DFT results

With PBE+D3(BJ), we obtain for W3TaSe4Te4 (Pmm2, #25) an electronic density of states near the Fermi level (within about 0.4 eV) of 0.259 states/eV per atom. With r²SCAN, we obtain for Co2Pt3Si10 (I4/mmm, #139) (under an applied pressure of 3 GPa) an electronic density of states near the Fermi level (within about 0.4 eV) of 0.158 states/eV per atom. Calculations on HfTa3Si4 (Pmma, #51) with LDA yield an electronic density of states near the Fermi level (within about 0.4 eV) of 0.406 states/eV per atom. Calculations on WMoP2I2 (Pmc21, #26) (under an applied pressure of 1 GPa) with r2SCAN+rVV10 yield an electronic density of states near the Fermi level (within about 0.4 eV) of 0.548 states/eV per atom. With r2SCAN+rVV10, we obtain for W10GeSi5 (Fmm2, #42) an electronic density of states near the Fermi level (within about 0.4 eV) of 0.523 states/eV per atom. Calculations on Pt7Si4 (Imm2, #44) with optB88-vdW yield an electronic density of states near the Fermi level (within about 0.4 eV) of 0.347 states/eV per atom. With GGA-PBEsol, we obtain for Nb3Mo3Co7 (R3m, #160) (under uniaxial strain of +2% in the [0001] direction) an electronic density of states near the Fermi level (within about 0.4 eV) of 1.192 states/eV per atom. Calculations on WReS2Se2 (Pm, #6) ((001)-plane biaxial strain: +4.5%) with r²SCAN (remark: doubtful: the average over energy may be far from the value at the Fermi level itself, and can even change the other way) yield an electronic density of states near the Fermi level (within about 0.4 eV) of 0.389 states/eV per atom. Calculations on TiMo2NbS8 (P3m1) (-1% biaxial strain in the (0001) plane) with vdW-DF-C09 yield an electronic density of states near the Fermi level (within about 0.4 eV) of 0.277 states/eV per atom. With optB88-vdW, we obtain for Ta2Pt2SSe7 (Pm) (+2.25% biaxial strain in the (001) plane, other dimensions held) an electronic density of states near the Fermi level (within about 0.4 eV) of 0.371 states/eV per atom. With revTPSS, we obtain for VW3S7Se (P3m1, #156) (lattice fixed to that of NbW3S7Se) an electronic density of states near the Fermi level (within about 0.4 eV) of 0.139 states/eV per atom, a spin polarization around the Fermi energy of -34.55 % and a maximum atom-resolved spin moment of 0.811 Bohr magnetons. With GGA-PBE, we obtain for FeSb (P63/mmc, #194) (magnetic moments reversed on every other (0001) plane) an electronic density of states near the Fermi level (within about 0.4 eV) of 1.359 states/eV per atom, a maximum atom-resolved spin moment of 0.001 Bohr magnetons and an energy difference E − E(FM start) of 142.3 meV per Fe atom. Calculations on TaW3S8 (Cm, #8) with PBE+D3(BJ) (remark: doubtful) yield an electronic density of states near the Fermi level (within about 0.4 eV) of 0.229 states/eV per atom. With LDA, we obtain for CoNi4Si10 (I4/m) (+4.5% shear strain between [001] and [100]) an electronic density of states near the Fermi level (within about 0.4 eV) of 0.242 states/eV per atom, a strain energy E_s of 9.111 meV atom⁻¹ and a σ_shear of 4.899 GPa. With GFN1-xTB (tight binding), we obtain for VSi5C6 (P-4m2, #115) an electronic density of states near the Fermi level (within about 0.4 eV) of 0.383 states/eV per atom, an arithmetic mean of the Voigt and Reuss shear moduli of 97.62 GPa, a VRH Young's modulus of 246.8 GPa, a C11 of 365.3 GPa, a C12 of 59.89 GPa and a C13 of 118.6 GPa. Calculations on Fe (I4/mmm, #139) ((110)-plane biaxial strain: -3.6%) with GGA-PBE yield an electronic density of states near the Fermi level (within about 0.4 eV) of 1.334 states/eV per atom, a highest zone-center phonon frequency of the computed cell of 281.2 cm-1, a maximum atom-resolved spin moment of 1.373 Bohr magnetons, a strain energy E_s of 22.16 meV atom⁻¹ and an average in-plane stress (tensile positive) of -10.32 GPa. Experiment gives unstrained Fe (γ (fcc), Fm-3m) an ordered moment of 0.7 μB (for Fe, approximate, metastable γ-Fe at low temperature). With r2SCAN+rVV10, we obtain for ScB2As3 (P-3m1, #164) an electronic density of states near the Fermi level (within about 0.4 eV) of 0.496 states/eV per atom. Calculations on Ti5Si3 (P63/mcm, #193) with GGA-PBE (remark: doubtful: the average over energy may be far from the value at the Fermi level itself, and can even change the other way) yield an electronic density of states near the Fermi level (within about 0.4 eV) of 0.724 states/eV per atom. With GGA-PBEsol, we obtain for Nb3W3C5 (Cm, #8) ((001)-plane biaxial strain: +1.6%) an electronic density of states near the Fermi level (within about 0.4 eV) of 0.404 states/eV per atom. With GGA-PBE, we obtain for Zr2NbSnTe8 (P2/m) an electronic density of states near the Fermi level (within about 0.4 eV) of 0.444 states/eV per atom. Calculations on WSn3O8 (Pmmm) (+1% biaxial strain in the (100) plane) with r²SCAN yield an electronic density of states near the Fermi level (within about 0.4 eV) of 0.293 states/eV per atom. With r2SCAN+D3(BJ), we obtain for As4SeO (Pc, #7) (under an applied pressure of 4 GPa) an electronic density of states near the Fermi level (within about 0.4 eV) of 0.287 states/eV per atom. With GGA-PBEsol, we obtain for Fe3AuNi8 (Pmmm, #47) an electronic density of states near the Fermi level (within about 0.4 eV) of 0.915 states/eV per atom, a spin polarization around the Fermi energy of -61.76 % and a maximum atom-resolved spin moment of 2.911 Bohr magnetons. Calculations on TaNb5N6 (Imm2, #44) (under uniaxial strain of -3% in the [001] direction) with GGA-PBEsol yield an electronic density of states near the Fermi level (within about 0.4 eV) of 0.125 states/eV per atom, a strain energy E_s of 16.32 meV atom⁻¹ and an applied uniaxial stress (σ > 0 for tension) of -16.56 GPa.